Simulation summary

Within SCAN, ZrNiSi2 (space group Pmm2) is found to have a N(E) within ~0.4 eV of E_F of 0.375 states/eV per atom.